Calculations on Mg3RhGa2 in Immm with MACE-MPA-0 (machine-learned potential) (remark: doubtful: it relaxed to a cell whose proportions differ from the given one's by over 8%) yield a lowest optical phonon frequency at Γ (imaginary shown as negative) of 68.60 cm^-1.

With DFT-PBEsol, we obtain for BaMgCu₂P₂ in P3̄m1 (+1% biaxial strain in the (11-20) plane) a lowest optical phonon frequency at Γ (imaginary shown as negative) of 79.56 cm^-1.